Relaxed structures from a DFT study of S on Si's site at the Frank partial of interstitial type in Si (Fd-3m)

They can include metastable forms and reference structures, such as a clean host or a free molecule. Learned potentials proposed many of the starting structures, and made any amorphous part.

The defect in the dipole's cell (SSi623, charge +1, net moment 1 μB), relaxed in r2SCAN:
624
Lattice="20.0514 -20.3168 -0.0005 20.2121 20.3168 -0.0013 0 0 15.3992" pbc="T T T"
Si 25.359 -12.395 0.018
Si 18.65 -9.753 0.02
Si 14.119 -9.16 0.009
Si 20.899 -9.008 0.037
Si 14.133 -6.768 0.044
Si 25.565 6.784 0.034
Si 18.796 9.023 0.033
Si 25.581 9.178 0
Si 21.045 9.771 0.013
Si 14.33 12.407 0.014
Si 25.371 -10.052 0.052
Si 27.655 -9.526 0.094
Si 27.646 -7.145 0.104
Si 20.92 -6.657 0.074
Si 29.91 -6.564 0.109
Si 23.199 -5.973 0.089
Si 16.368 -5.895 0.066
Si 29.925 -4.169 0.138
Si 23.242 -3.596 0.125
Si 16.381 -3.515 0.114
Si 25.529 -2.893 0.141
Si 11.798 -2.81 0.119
Si 18.66 -2.736 0.12
Si 21.04 2.75 0.117
Si 27.918 2.806 0.097
Si 23.32 3.529 0.105
Si 16.453 3.606 0.132
Si 23.33 5.91 0.058
Si 16.495 5.983 0.092
Si 9.778 6.561 0.126
Si 18.773 6.671 0.071
Si 12.041 7.143 0.111
Si 12.036 9.526 0.092
Si 14.319 10.062 0.052
Si 25.543 -0.468 0.235
Si 18.713 -0.364 0.181
Si 20.99 0.378 0.175
Si 14.166 2.896 0.161
Si 9.759 4.165 0.173
Si 27.837 0.289 0.305
Si 14.175 0.475 0.274
Si 11.914 -0.294 0.424
Si 8.297 -1.339 1.474
Si 6.009 -1.136 1.601
Si 35.794 -1.916 1.749
Si 33.66 -1.087 1.669
Si 5.952 1.125 1.659
Si 33.781 1.179 1.699
S 31.617 1.559 1.713
Si 3.842 1.956 1.744
Si 37.818 1.991 1.743
Si 22.084 18.349 1.735
Si 19.75 -19.144 1.756
Si 17.571 -15.985 1.849
Si 6.384 -4.768 1.842
Si 8.502 -3.634 1.841
Si 22.128 16.007 1.836
Si 19.937 19.162 1.755
Si 24.121 -16.062 1.873
Si 19.766 -15.197 1.862
Si 26.444 -13.253 1.942
Si 13.1 -13.16 1.886
Si 19.761 -12.865 1.902
Si 15.286 -12.208 1.9
Si 21.996 -12.139 1.92
Si 15.28 -9.856 1.932
Si 10.809 -9.57 1.897
Si 17.509 -9.008 1.949
Si 10.855 -7.191 1.891
Si 33.318 -4.725 1.894
Si 35.609 -4.226 1.867
Si 31.256 3.773 1.926
Si 6.365 4.739 1.898
Si 33.382 4.839 1.869
Si 28.839 7.213 1.892
Si 22.194 9.031 1.941
Si 28.888 9.593 1.893
Si 24.422 9.887 1.921
Si 17.702 12.159 1.915
Si 24.43 12.245 1.885
Si 19.937 12.885 1.894
Si 26.612 13.222 1.867
Si 13.243 13.264 1.941
Si 19.933 15.216 1.853
Si 28.739 -10.442 2.022
Si 22.015 -9.803 1.959
Si 24.292 -9.176 1.979
Si 30.994 -7.493 2.022
Si 24.314 -6.81 2.01
Si 17.521 -6.648 1.987
Si 26.598 -6.189 2.031
Si 12.977 -6.028 1.972
Si 19.783 -5.877 2.002
Si 12.966 -3.591 2.034
Si 19.813 -3.514 2.04
Si 15.227 -2.733 2.046
Si 24.478 2.744 2.034
Si 19.886 3.531 2.038
Si 26.741 3.598 2.012
Si 19.916 5.895 1.998
Si 26.723 6.04 1.96
Si 13.108 6.209 2.039
Si 22.179 6.669 1.979
Si 15.387 6.83 2.014
Si 8.695 7.496 2.036
Si 15.408 9.194 1.978
Si 17.682 9.822 1.955
Si 10.953 10.444 2.019
Si 26.641 -3.775 2.058
Si 28.928 -3.121 2.094
Si 22.102 -2.787 2.052
Si 22.14 -0.411 2.102
Si 24.414 0.347 2.14
Si 17.573 0.424 2.114
Si 17.597 2.801 2.059
Si 10.793 3.157 2.133
Si 13.071 3.802 2.077
Si 15.305 -0.338 2.171
Si 28.897 -0.65 2.307
Si 10.875 0.719 2.424
Si 8.824 -0.069 3.336
Si 30.892 0.182 3.356
Si 5.032 -1.927 3.548
Si 32.519 -1.544 3.627
Si 7.151 1.595 3.58
Si 34.734 1.979 3.633
Si 20.759 -18.339 3.689
Si 2.876 -1.159 3.652
Si 36.834 -1.138 3.669
Si 2.844 1.155 3.669
Si 36.866 1.174 3.678
Si 18.921 18.354 3.68
Si 20.838 -15.997 3.783
Si 23.054 -15.26 3.801
Si 16.5 -15.205 3.787
Si 16.447 -12.887 3.822
Si 23.083 -12.947 3.842
Si 18.658 -12.087 3.833
Si 11.956 -10.217 3.825
Si 9.705 -6.538 3.805
Si 5.18 -4.217 3.757
Si 9.725 -4.148 3.789
Si 32.233 -3.849 3.809
Si 7.446 3.88 3.82
Si 29.965 4.181 3.842
Si 34.547 4.265 3.795
Si 29.991 6.578 3.809
Si 32.128 7.737 3.812
Si 25.581 9.178 3.848
Si 27.739 10.25 3.818
Si 21.049 12.113 3.823
Si 27.784 12.614 3.797
Si 23.262 12.919 3.806
Si 16.61 12.967 3.834
Si 23.224 15.241 3.766
Si 16.637 15.283 3.792
Si 18.857 16.012 3.774
Si 25.362 -12.39 3.867
Si 25.375 -10.046 3.902
Si 18.656 -9.747 3.871
Si 27.659 -9.517 3.942
Si 14.119 -9.155 3.859
Si 20.904 -9.003 3.887
Si 14.134 -6.764 3.895
Si 20.926 -6.652 3.922
Si 23.205 -5.966 3.938
Si 16.369 -5.893 3.916
Si 23.33 5.911 3.907
Si 16.495 5.983 3.941
Si 18.774 6.672 3.92
Si 25.565 6.784 3.882
Si 18.797 9.023 3.882
Si 12.037 9.526 3.941
Si 21.045 9.772 3.863
Si 14.32 10.059 3.901
Si 14.333 12.404 3.863
Si 27.654 -7.133 3.953
Si 29.916 -6.552 3.959
Si 29.927 -4.151 3.994
Si 23.248 -3.591 3.972
Si 16.382 -3.514 3.963
Si 25.538 -2.887 3.993
Si 11.798 -2.81 3.969
Si 18.661 -2.735 3.969
Si 18.716 -0.363 4.028
Si 20.996 0.379 4.02
Si 21.041 2.751 3.964
Si 27.899 2.827 3.954
Si 14.166 2.896 4.01
Si 23.321 3.53 3.952
Si 16.452 3.607 3.981
Si 9.759 4.164 4.023
Si 9.778 6.561 3.976
Si 12.041 7.144 3.961
Si 25.547 -0.469 4.09
Si 14.174 0.475 4.123
Si 27.82 0.304 4.198
Si 11.913 -0.293 4.273
Si 8.296 -1.338 5.324
Si 31.428 1.41 5.356
Si 6.008 -1.137 5.452
Si 33.749 -1.097 5.541
Si 5.95 1.125 5.51
Si 33.708 1.163 5.494
Si 19.766 -19.147 5.619
Si 35.852 -1.942 5.601
Si 3.84 1.956 5.596
Si 37.841 1.99 5.618
Si 22.081 18.348 5.585
Si 19.933 19.158 5.605
Si 24.121 -16.061 5.723
Si 17.58 -15.985 5.706
Si 19.772 -15.196 5.716
Si 13.091 -13.183 5.734
Si 15.275 -12.215 5.749
Si 10.807 -9.566 5.749
Si 10.854 -7.188 5.741
Si 6.384 -4.768 5.692
Si 33.327 -4.716 5.736
Si 35.623 -4.241 5.718
Si 8.502 -3.634 5.691
Si 31.207 3.694 5.734
Si 6.365 4.739 5.748
Si 33.325 4.813 5.716
Si 28.839 7.219 5.746
Si 28.887 9.598 5.743
Si 24.43 12.245 5.735
Si 19.937 12.884 5.744
Si 26.612 13.223 5.717
Si 19.934 15.216 5.704
Si 22.129 16.006 5.686
Si 26.444 -13.251 5.791
Si 19.763 -12.865 5.755
Si 21.997 -12.14 5.771
Si 15.278 -9.861 5.781
Si 22.014 -9.805 5.809
Si 24.289 -9.18 5.829
Si 17.507 -9.01 5.798
Si 17.521 -6.649 5.836
Si 12.976 -6.026 5.822
Si 19.916 5.895 5.847
Si 26.721 6.049 5.813
Si 22.179 6.669 5.828
Si 22.194 9.031 5.79
Si 15.408 9.194 5.828
Si 17.683 9.823 5.804
Si 24.423 9.887 5.771
Si 17.702 12.16 5.763
Si 13.248 13.27 5.783
Si 28.741 -10.438 5.87
Si 30.998 -7.488 5.871
Si 24.308 -6.816 5.86
Si 26.588 -6.201 5.882
Si 19.783 -5.877 5.85
Si 26.623 -3.793 5.912
Si 12.966 -3.59 5.884
Si 19.815 -3.513 5.888
Si 22.104 -2.785 5.9
Si 15.226 -2.733 5.895
Si 22.139 -0.408 5.949
Si 24.474 2.749 5.884
Si 17.597 2.801 5.907
Si 19.886 3.531 5.886
Si 26.733 3.612 5.873
Si 13.072 3.801 5.926
Si 13.108 6.208 5.888
Si 15.388 6.83 5.863
Si 8.696 7.498 5.885
Si 10.955 10.448 5.868
Si 28.901 -3.151 5.957
Si 15.305 -0.338 6.019
Si 17.571 0.425 5.96
Si 24.412 0.352 5.99
Si 10.793 3.156 5.982
Si 28.83 -0.709 6.221
Si 10.875 0.719 6.274
Si 8.823 -0.069 7.187
Si 30.865 0.082 7.166
Si 5.031 -1.929 7.399
Si 32.533 -1.579 7.446
Si 7.149 1.595 7.431
Si 34.668 1.956 7.443
Si 2.874 -1.161 7.503
Si 36.844 -1.139 7.528
Si 2.849 1.152 7.526
Si 36.817 1.174 7.519
Si 18.928 18.355 7.539
Si 20.765 -18.342 7.551
Si 20.84 -16 7.636
Si 16.479 -15.217 7.632
Si 5.182 -4.219 7.609
Si 9.725 -4.147 7.64
Si 34.523 4.245 7.628
Si 27.783 12.614 7.648
Si 23.225 15.24 7.617
Si 16.641 15.275 7.646
Si 18.857 16.013 7.625
Si 23.055 -15.262 7.652
Si 16.438 -12.896 7.669
Si 23.082 -12.948 7.693
Si 25.361 -12.393 7.718
Si 18.651 -12.092 7.682
Si 11.955 -10.222 7.674
Si 18.652 -9.753 7.72
Si 14.117 -9.157 7.708
Si 20.9 -9.007 7.736
Si 14.133 -6.766 7.744
Si 9.705 -6.537 7.656
Si 32.244 -3.868 7.661
Si 7.446 3.88 7.669
Si 29.961 4.184 7.667
Si 29.988 6.571 7.663
Si 25.563 6.788 7.736
Si 32.123 7.732 7.659
Si 18.797 9.024 7.732
Si 25.58 9.18 7.7
Si 21.046 9.771 7.713
Si 14.319 10.062 7.749
Si 27.739 10.25 7.671
Si 21.049 12.112 7.673
Si 14.332 12.408 7.71
Si 23.262 12.918 7.657
Si 16.612 12.961 7.686
Si 25.373 -10.049 7.752
Si 27.658 -9.521 7.792
Si 27.652 -7.14 7.803
Si 20.921 -6.656 7.772
Si 29.916 -6.559 7.81
Si 23.2 -5.97 7.788
Si 16.368 -5.895 7.764
Si 29.933 -4.162 7.847
Si 23.241 -3.594 7.822
Si 16.381 -3.515 7.812
Si 25.527 -2.888 7.844
Si 11.798 -2.81 7.819
Si 18.659 -2.736 7.817
Si 21.038 2.752 7.814
Si 27.898 2.829 7.806
Si 23.316 3.532 7.803
Si 16.453 3.606 7.83
Si 23.329 5.912 7.757
Si 16.496 5.982 7.791
Si 9.778 6.561 7.824
Si 18.775 6.672 7.77
Si 12.042 7.143 7.809
Si 12.037 9.524 7.788
Si 25.523 -0.465 7.947
Si 18.711 -0.364 7.875
Si 20.986 0.379 7.864
Si 14.167 2.896 7.86
Si 9.759 4.164 7.872
Si 14.176 0.475 7.972
Si 11.915 -0.294 8.123
Si 27.785 0.307 8.072
Si 8.295 -1.34 9.175
Si 31.381 1.361 9.157
Si 6.007 -1.137 9.302
Si 33.665 1.153 9.327
Si 35.835 -1.944 9.448
Si 33.726 -1.109 9.38
Si 5.952 1.124 9.364
Si 22.083 18.348 9.439
Si 19.741 -19.147 9.468
Si 17.567 -15.991 9.55
Si 6.385 -4.771 9.544
Si 8.502 -3.635 9.543
Si 3.841 1.954 9.452
Si 37.806 1.983 9.46
Si 22.129 16.007 9.536
Si 19.935 19.159 9.462
Si 24.121 -16.064 9.574
Si 19.762 -15.201 9.563
Si 26.443 -13.254 9.641
Si 13.084 -13.198 9.578
Si 19.757 -12.87 9.603
Si 15.267 -12.224 9.595
Si 21.991 -12.144 9.62
Si 15.273 -9.868 9.63
Si 10.807 -9.569 9.598
Si 17.501 -9.015 9.647
Si 10.854 -7.191 9.591
Si 33.324 -4.728 9.591
Si 35.619 -4.244 9.568
Si 31.195 3.653 9.555
Si 6.365 4.737 9.598
Si 33.308 4.793 9.554
Si 28.837 7.216 9.598
Si 22.195 9.032 9.642
Si 28.887 9.594 9.596
Si 24.423 9.887 9.624
Si 17.703 12.157 9.615
Si 24.43 12.245 9.587
Si 19.937 12.884 9.595
Si 26.614 13.218 9.571
Si 13.246 13.262 9.636
Si 19.934 15.215 9.554
Si 28.739 -10.445 9.72
Si 22.009 -9.81 9.658
Si 24.284 -9.186 9.678
Si 30.998 -7.502 9.718
Si 24.302 -6.823 9.709
Si 17.516 -6.654 9.685
Si 26.582 -6.209 9.73
Si 12.976 -6.028 9.672
Si 19.777 -5.882 9.699
Si 12.966 -3.591 9.734
Si 19.807 -3.518 9.737
Si 22.093 -2.79 9.748
Si 15.227 -2.733 9.745
Si 24.466 2.746 9.735
Si 19.886 3.532 9.738
Si 26.727 3.607 9.722
Si 19.917 5.896 9.699
Si 26.719 6.046 9.664
Si 13.108 6.209 9.738
Si 22.18 6.669 9.681
Si 15.388 6.83 9.712
Si 8.695 7.494 9.735
Si 15.408 9.194 9.676
Si 17.683 9.821 9.654
Si 10.954 10.438 9.716
Si 26.615 -3.802 9.758
Si 28.894 -3.162 9.799
Si 22.112 -0.413 9.796
Si 24.372 0.348 9.835
Si 17.573 0.424 9.811
Si 17.598 2.801 9.758
Si 10.793 3.157 9.832
Si 13.072 3.801 9.776
Si 15.306 -0.338 9.869
Si 28.817 -0.721 10.061
Si 10.878 0.719 10.123
Si 8.828 -0.07 11.035
Si 30.844 0.09 11.016
Si 5.03 -1.928 11.251
Si 32.51 -1.577 11.29
Si 7.157 1.595 11.28
Si 34.621 1.94 11.289
Si 20.747 -18.344 11.4
Si 2.874 -1.16 11.356
Si 36.828 -1.14 11.375
Si 2.835 1.153 11.376
Si 36.781 1.173 11.369
Si 18.916 18.356 11.39
Si 20.834 -16.002 11.483
Si 23.05 -15.265 11.5
Si 16.469 -15.224 11.477
Si 23.078 -12.952 11.542
Si 16.432 -12.903 11.516
Si 18.644 -12.098 11.53
Si 11.955 -10.227 11.522
Si 9.706 -6.541 11.507
Si 5.179 -4.217 11.459
Si 9.726 -4.15 11.49
Si 32.232 -3.87 11.511
Si 7.448 3.88 11.52
Si 29.967 4.16 11.502
Si 34.513 4.234 11.467
Si 29.994 6.553 11.508
Si 32.122 7.727 11.502
Si 27.745 10.239 11.528
Si 21.048 12.113 11.524
Si 27.786 12.607 11.502
Si 23.261 12.919 11.508
Si 16.611 12.961 11.537
Si 23.223 15.241 11.468
Si 16.641 15.275 11.494
Si 18.856 16.013 11.474
Si 25.357 -12.398 11.566
Si 25.368 -10.056 11.601
Si 18.646 -9.758 11.568
Si 27.653 -9.53 11.64
Si 14.116 -9.16 11.557
Si 20.894 -9.013 11.585
Si 14.133 -6.768 11.594
Si 20.914 -6.662 11.621
Si 23.191 -5.98 11.636
Si 16.367 -5.896 11.615
Si 23.331 5.911 11.61
Si 16.495 5.983 11.641
Si 18.774 6.672 11.621
Si 25.566 6.785 11.589
Si 18.796 9.024 11.584
Si 25.582 9.177 11.552
Si 12.037 9.524 11.64
Si 21.045 9.772 11.564
Si 14.32 10.057 11.599
Si 14.333 12.4 11.56
Si 27.644 -7.152 11.65
Si 29.911 -6.579 11.653
Si 29.922 -4.191 11.682
Si 23.229 -3.604 11.669
Si 16.381 -3.516 11.663
Si 25.512 -2.906 11.69
Si 11.799 -2.811 11.669
Si 18.659 -2.736 11.669
Si 18.711 -0.364 11.73
Si 20.986 0.378 11.723
Si 21.039 2.751 11.667
Si 27.893 2.814 11.652
Si 14.167 2.896 11.71
Si 23.319 3.531 11.657
Si 16.453 3.607 11.681
Si 9.76 4.164 11.723
Si 9.778 6.561 11.675
Si 12.041 7.142 11.66
Si 25.478 -0.481 11.778
Si 14.176 0.475 11.823
Si 27.719 0.283 11.873
Si 11.915 -0.294 11.973
Si 8.3 -1.34 13.023
Si 31.322 1.346 13.03
Si 6.012 -1.137 13.151
Si 33.705 -1.112 13.228
Si 5.955 1.124 13.208
Si 33.614 1.146 13.184
Si 19.724 -19.146 13.32
Si 35.822 -1.939 13.3
Si 3.845 1.955 13.294
Si 37.783 1.982 13.308
Si 22.076 18.35 13.29
Si 19.925 19.16 13.312
Si 24.121 -16.062 13.422
Si 17.563 -15.993 13.395
Si 19.758 -15.205 13.411
Si 13.083 -13.197 13.423
Si 15.267 -12.224 13.444
Si 10.809 -9.575 13.448
Si 10.855 -7.195 13.442
Si 6.385 -4.769 13.392
Si 33.327 -4.733 13.43
Si 35.619 -4.242 13.414
Si 8.502 -3.635 13.391
Si 31.199 3.646 13.405
Si 6.365 4.738 13.448
Si 33.308 4.795 13.394
Si 24.429 12.245 13.436
Si 19.935 12.886 13.446
Si 26.612 13.222 13.418
Si 19.931 15.218 13.405
Si 22.125 16.008 13.387
Si 26.443 -13.253 13.491
Si 19.752 -12.875 13.451
Si 21.985 -12.152 13.47
Si 15.274 -9.868 13.479
Si 22 -9.819 13.508
Si 24.273 -9.202 13.528
Si 17.503 -9.014 13.497
Si 17.517 -6.653 13.536
Si 12.976 -6.029 13.522
Si 19.916 5.895 13.549
Si 26.727 6.041 13.516
Si 22.179 6.669 13.53
Si 28.857 7.187 13.456
Si 22.194 9.031 13.491
Si 15.407 9.195 13.528
Si 28.896 9.575 13.453
Si 17.682 9.823 13.506
Si 24.422 9.887 13.472
Si 17.7 12.16 13.467
Si 13.246 13.258 13.483
Si 28.738 -10.442 13.571
Si 30.996 -7.497 13.57
Si 24.283 -6.845 13.558
Si 26.556 -6.245 13.579
Si 19.78 -5.881 13.551
Si 26.57 -3.856 13.605
Si 12.966 -3.592 13.584
Si 19.811 -3.517 13.589
Si 28.834 -3.251 13.625
Si 22.099 -2.789 13.602
Si 15.227 -2.734 13.595
Si 24.476 2.744 13.587
Si 17.597 2.8 13.609
Si 19.885 3.531 13.588
Si 26.74 3.604 13.571
Si 13.072 3.801 13.626
Si 13.108 6.209 13.589
Si 15.387 6.83 13.564
Si 8.695 7.495 13.585
Si 10.953 10.442 13.568
Si 22.126 -0.412 13.655
Si 15.305 -0.338 13.721
Si 24.393 0.348 13.696
Si 17.572 0.424 13.664
Si 10.793 3.157 13.682
Si 28.693 -0.848 13.782
Si 10.877 0.719 13.973
Si 30.696 -0.163 14.648
Si 8.826 -0.069 14.885
Si 5.033 -1.928 15.097
Si 32.483 -1.604 15.131
Si 7.154 1.595 15.128
Si 34.605 1.967 15.117
Si 20.76 -18.341 15.235
Si 2.878 -1.159 15.201
Si 36.817 -1.135 15.226
Si 2.845 1.154 15.217
Si 36.769 1.178 15.229
Si 18.908 18.36 15.243
Si 20.835 -16 15.331
Si 16.481 -15.216 15.327
Si 5.18 -4.217 15.307
Si 9.726 -4.149 15.339
Si 34.52 4.258 15.308
Si 27.785 12.612 15.346
Si 23.224 15.241 15.316
Si 16.634 15.283 15.347
Si 18.851 16.016 15.326
Si 23.052 -15.263 15.35
Si 16.436 -12.895 15.365
Si 23.08 -12.95 15.391
Si 18.649 -12.093 15.38
Si 11.957 -10.228 15.375
Si 9.706 -6.539 15.355
Si 32.241 -3.895 15.354
Si 7.447 3.881 15.369
Si 30.005 4.117 15.375
Si 30.012 6.533 15.383
Si 32.132 7.723 15.357
Si 27.74 10.247 15.368
Si 21.048 12.112 15.373
Si 23.261 12.919 15.356
Si 16.608 12.967 15.39
